InGaZnO4 in the amorphous state, Ga atom (bonded to 4 O; to 5 O without the defect; 2.48 Å from the defect) at an O vacancy (charge 0; the missing O was bonded to 2 Ga and 1 Zn; nearest metals Ga at 1.3 Å, Zn at 1.9 Å, Ga at 2.5 Å, Ga at 3.1 Å and Zn at 3.4 Å)
functional: r²SCAN
remark: not checked against measurements; a learned potential made the glass; with the core hole its sign may differ
initial-state Ga 1s binding-energy shift (relative to its element's mean in the defect-free film): 0.42 eV
initial-state Ga 1s binding-energy shift (relative to the same atom without the defect): 0.27 eV